| Formula | Symmetry | System | Theory | Remark | Result | lab value |
|---|---|---|---|---|---|---|
| Cu1 Ni1 Y2 | P4/mmm | - | HSE12 | without LO-TO splitting | highest Γ-point phonon frequency 178 cm^-1 | - |
| Ca2CuAl7 | P4mm | - | PBEsol | - | mean atomic volume 19.5 Å³ per atom | - |
| SrNiSeO6 | P312 | - | MACE-MPA-0 (machine-learned potential) | - | mean atomic volume 12.7 Å³ per atom | - |
| In1 Li1 Se1 Sn1 Te3 | P1 | - | PET-OMAD-S (machine-learned potential) | - | mean atomic volume 31.6 Å³ per atom | - |
| Ge1 S1 Sc1 | P4/nmm | in the YGeS lattice | r²SCAN+SOC | - | DOS within ~0.2 eV of E$_{F}$ 0.350 states/eV per atom | - |
| H1 N1 Sr2 | P$\bar{3}$m1 | - | PET-MAD-S 1.6 (machine-learned potential) | - | formation energy per atom -0.71 eV atom⁻¹ | - |
| TiZnAl | P-6m2 | - | PBEsol | - | minimum optical phonon frequency ω$_{min}$ at the Γ point (imaginary modes negative) 103.9 cm^-1; ab-plane electron-phonon resistivity at room temperature 53.25 μΩ·cm; 300 K lattice-scattering resistivity along c 14.80 μΩ·cm; electron-phonon coupling strength λ 0.233; conduction-electron mean free path at room temperature 7.847 nm | - |
| IrGaAl2 | Cmcm | - | HSE06 | - | DOS within ~0.2 eV of E$_{F}$ 0.156 states/eV per atom | - |
| Au1 Nb1 Ti1 | P4/nmm | under 16 GPa | SevenNet-l3i5 (machine-learned potential) | - | mean atomic volume 16.0 Å³ per atom | - |
| Au1 Ba1 O2 | C2/m | - | PET-OMAD-S (machine-learned potential) | - | bulk modulus 80 GPa | - |
| MnCo2Ge | Fm-3m | - | LDA | - | DOS within ~0.2 eV of E$_{F}$ 0.346 states/eV per atom; mean magnitude of the group velocity on the Fermi surface 4.738 10⁵ m/s; DOS spin polarization near E$_{F}$ 84.72 %; largest local spin magnetic moment μ$_{spin}$ 2.878 μB | ordered moment = 3.6 μB (L21, for Mn) |
| Ag1 Cu1 Pt4 Ti4 | Pmm2 | - | r2SCAN | - | formation energy per atom -0.66 eV atom⁻¹ | - |